Simulation summary

formula & space group & system & method & result \\
\hline
SnBa2GeS4 & - & nanosheet & HSE06@PBE & calculated VBM–CBM gap 0.81 eV \\
In4Ag6AuCu & Cm, #8 & - & PBEsol & mean distance between the copper site and the 12 closest atoms 2.897 Å \\